First-principles data

r2SCAN predicts that LaNi3ZnAl [P2/m] has an elastic stiffness constant C44 of 49.3 GPa, an elastic stiffness constant C55 of 40.6 GPa, an elastic stiffness constant C66 of 59.7 GPa, an elastic stiffness constant C15 of 11.7 GPa, an elastic stiffness constant C25 of -12.7 GPa and an elastic stiffness constant C35 of -1.5 GPa.

r2SCAN gives Sr3SeO6 [R-3] an elastic stiffness constant C11 of 183 GPa, an elastic stiffness constant C12 of 86.4 GPa, an elastic stiffness constant C13 of 78.8 GPa, an elastic stiffness constant C33 of 187 GPa, an elastic stiffness constant C44 of 38.5 GPa and an elastic stiffness constant C14 of -29.8 GPa.

r2SCAN predicts that Ag2Zn3Al2 [C2/m] has an elastic stiffness constant C11 of 153 GPa, an elastic stiffness constant C12 of 81.7 GPa, an elastic stiffness constant C13 of 79.0 GPa, an elastic stiffness constant C22 of 98.5 GPa, an elastic stiffness constant C23 of 69.1 GPa and an elastic stiffness constant C33 of 141 GPa.

r²SCAN+rVV10 predicts that La4SiTe2Se [P2/m] has an elastic stiffness constant C11 of 104 GPa, an elastic stiffness constant C12 of 32.0 GPa, an elastic stiffness constant C13 of 48.5 GPa, an elastic stiffness constant C22 of 107 GPa, an elastic stiffness constant C23 of 49.3 GPa and an elastic stiffness constant C33 of 92.4 GPa.

r²SCAN+rVV10 predicts that NiIn2Te4 [P1] has an elastic stiffness constant C24 of -1.3 GPa, an elastic stiffness constant C25 of -1.5 GPa, an elastic stiffness constant C26 of -1.7 GPa, an elastic stiffness constant C34 of -1.2 GPa, an elastic stiffness constant C35 of 1.0 GPa and an elastic stiffness constant C36 of 0.5 GPa.

r2SCAN gives Zn2Ga3 [C2/m] (remark: elastically unstable) an elastic stiffness constant C11 of 61.8 GPa, an elastic stiffness constant C12 of 65.7 GPa, an elastic stiffness constant C13 of 47.4 GPa, an elastic stiffness constant C22 of 124 GPa, an elastic stiffness constant C23 of 47.8 GPa and an elastic stiffness constant C33 of 98.5 GPa.

r2SCAN predicts that ScRh2Sn2 [Pmmn] has an elastic stiffness constant C11 of 209 GPa, an elastic stiffness constant C12 of 94.9 GPa, an elastic stiffness constant C13 of 111 GPa, an elastic stiffness constant C22 of 203 GPa, an elastic stiffness constant C23 of 78.5 GPa and an elastic stiffness constant C33 of 201 GPa.

r2SCAN predicts that YNiIr2Si2 [Imma] has an elastic stiffness constant C44 of 111 GPa, an elastic stiffness constant C55 of 91.1 GPa and an elastic stiffness constant C66 of 78.8 GPa.

r2SCAN predicts that ZrNbSb [I4/mmm] has an elastic stiffness constant C11 of 152 GPa, an elastic stiffness constant C12 of 130 GPa, an elastic stiffness constant C13 of 98.0 GPa, an elastic stiffness constant C33 of 259 GPa, an elastic stiffness constant C44 of 39.2 GPa and an elastic stiffness constant C66 of 120 GPa.

r2SCAN predicts that Ni5Pt4Cu [C2/m] has an elastic stiffness constant C44 of 123 GPa, an elastic stiffness constant C55 of 67.0 GPa, an elastic stiffness constant C66 of 111 GPa, an elastic stiffness constant C15 of 20.3 GPa, an elastic stiffness constant C25 of 4.8 GPa and an elastic stiffness constant C35 of -32.4 GPa.

r2SCAN predicts that Y5Ru4Rh [P4/mmm] has an elastic stiffness constant C11 of 213 GPa, an elastic stiffness constant C12 of 72.3 GPa, an elastic stiffness constant C13 of 71.0 GPa, an elastic stiffness constant C33 of 214 GPa, an elastic stiffness constant C44 of 39.3 GPa and an elastic stiffness constant C66 of 38.9 GPa.

r2SCAN gives TaNb6Ru [I4/mmm] an elastic stiffness constant C11 of 268 GPa, an elastic stiffness constant C12 of 180 GPa, an elastic stiffness constant C13 of 142 GPa, an elastic stiffness constant C33 of 299 GPa, an elastic stiffness constant C44 of 46.1 GPa and an elastic stiffness constant C66 of 92.2 GPa.